Calculated properties

Q: What does HSE06-D3(BJ)//r2SCAN+rVV10 give for the etch step (*Ge)2(*GeH)Si(OH) + H2O(g) + H2O(g) → (*Ge)2Si(OH)2 + *GeH2 + H2O(g) (H2O breaking the Si-Ge dimer bond, with a second H2O as the proton's relay) on Si0.5Ge0.5(100)-(2×1), with one H on each dimer atom (at the Si that starts bonded to O at 1.66, Ge at 2.39, Ge at 2.39 and Ge at 2.46 Å, whose 2.46 Å bond breaks, 1.22 nm² cell) (remark: not checked against measurements; one random arrangement of the alloy)?
A: The co-adsorption energy of both molecules before reaction (negative if bound) is -0.87 eV, the reaction energy (from the separated reactants to the separated products) is -0.87 eV, the reaction energy (from the separated reactants to the separated products, at the best site found) is -0.92 eV, the reaction energy (from the separated reactants to the adsorbed products, before desorption) is -1.08 eV and the desorption energy of the gaseous product is 0.21 eV.

Task: estimate the r2SCAN+rVV10 result for the reaction Hf(NMe2)4 → C8H23HfN4* + H* (by C-H scission; Hf(NMe2)4 = tetrakis(dimethylamido)hafnium) at a full inhibitor layer of trimethoxy(propyl)silane (bound by Si(nPr)(OMe)3 → SiC5H13O2* + CH2O* + ½ H2; 2.0 per nm²) on bare W(110) surface (1.48 nm² cell) (remark: an unconfirmed saddle; the inhibitors move aside, over an unknown barrier).
Answer: Bader charge of the reacting W atom at the transition state 0.27 e, Bader charge of the reacting C atom at the transition state 0.22 e and Bader charge of the reacting H atom at the transition state -0.23 e

Q: What does PBEsol give for gadolinium and fluorine co-doped monoclinic HfO2 (P21/c) with cation-site and anion-site dopant fractions of 3.12% and 1.56% respectively (stress-free, one quasi-random Hf31GdO63F cell) (remark: not checked against measurements)?
A: The shortest edge of the pseudocubic cell is 5.112 Å, the middle edge of the pseudocubic cell is 5.186 Å and the longest edge of the pseudocubic cell is 5.283 Å.

Q: What does r2SCAN-D4//ωB97X-D3(BJ) give for the gas-phase dissociative electron attachment e⁻ + WO3 → WO2⁻ + O (remark: not checked against measurements)?
A: The thermochemical threshold energy at 0 K is 4.27 eV.

Q: What does PBE0-D3(BJ)//ωB97X-D3(BJ) give for gaseous MoFCl3 (name: trichlorofluoromolybdenum) (remark: the singlet is spin-contaminated, so the true gap is probably about twice this)?
A: The electronic energy of the singlet relative to the triplet is 0.36 eV.

Task: estimate the r2SCAN+rVV10 result for a vacuum-separated ZrO2 (112) slab containing 8 cation planes and constructed from the tetragonal structure (space group P42/nmc) (indexed on a 3.6 × 3.6 × 5.2 Å cell, with 1 × (O replaced by 2 Cl) on each face per 37 Å² cell) (remark: not checked against measurements; it may have no barrier to the lower form; only metastable).
Answer: mean bond length of Cl bound to 1 cation (at the surface) 2.44 Å, mean Bader charge of Cl bound to 1 cation (at the surface) -0.66 e, mean bond length of O bound to 3 cations (at the surface) 2.09 Å and mean Bader charge of O bound to 3 cations (at the surface) -1.29 e

Task: estimate the PBE0-D3(BJ) result for the gas-phase reaction Al(CH3O)Cl2 → AlHCl2 + HCHO (remark: the same calculation in ωB97M-V missed its lab check on main-group barriers; the saddle lies below the separated products).
Answer: activation enthalpy at 298 K (one step) 179.8 kJ/mol and activation entropy at 298 K and 1 bar (one step) -9 J/(mol K)

Q: What does LC-ωPBE-D3(BJ)/SMD//B3LYP-D4 with no outer waters give for the aqueous conversion of [Zn(C5H7O2)(H2O)4]⁺ (octahedral, singlet, ligand bound by 2 carbonyl O) to [Zn(C5H7O2)(H2O)3]⁺ (trigonal bipyramidal, singlet, ligand bound by 2 carbonyl O) (balanced by liquid water; ligand, in any protonation state: acetylacetonate) (remark: not checked against measurements)?
A: The standard Gibbs energy change at 25 °C is -0.8 kJ/mol.